Simulation summary

With PBEsol on HSE06 geometries, we obtain for Ag on Ga's site in InGaZnO4 (space group P2/m) (Ga and Zn ordered in rows, charge +1, spin 1/2, about Cs symmetry, nucleus: O with 2 Ga at 1.89 to 1.91 Å and 1 Zn at 2.02 Å, 2.62 Å from the atom with the most spin, mean of 2 alike) an isotropic hyperfine parameter a for ¹⁷O of -1.81 MHz, an electron–nuclear dipolar coupling constant T for ¹⁷O (A∥ = A_iso + 2T) of -7.21 MHz, a ¹⁷O C_Q of 4.25 MHz and a Voronoi atomic spin population ρ of 0.044 electrons.